Computed values

Formula	Space group	System	Method	Remark	Total magnetic moment per atom [Bohr magnetons per atom]
hexagonal tricobalt nitride	-	-	rMS-RPBEl	-	0.81
FeNi2Te4	C2/m	ε_biax = +3% in the (001) plane, all other strains zero	r²SCAN+rVV10	-	0.26
Ba3CaFeRuO9	P3m1	-	vdW-DF-cx+U	-	0.40
Cs2RuBr6	Fm-3m	-	DFT (LDA)	-	0.22
Zr3Ir6Fe2Co	C2/m	-	optB88-vdW	-	0.29
CoInO4	P21/c	-	DFT (LDA)	-	0.34
L11 CuNi	-	-	PBEsol+SOC	doubtful	0.00
Ag2CdVS2Te2	Fmm2	-	optB88-vdW	-	0.13
Ag3RhCu6	Pm	-	DFT-PBEsol	-	0.02
Sc2Ti3Ir	R-3m	-	HISS	-	0.84
HfVI6	C2/m	ε_biax = +1.5% in the (0001) plane, all other strains zero	r²SCAN+D3(BJ)	-	0.00
Ba2LaRuO6	P-1	+0.5% biaxial strain in the (100) plane	r²SCAN+rVV10	not the ground state	0.30